[PBEsol] TaWMo₄P₆ (Pmm2), biaxially strained by -0.8% in the (010) plane: longest distance from P to its first shell of neighbours = 2.484 Å, strain normal to the (010) plane = 0.529 %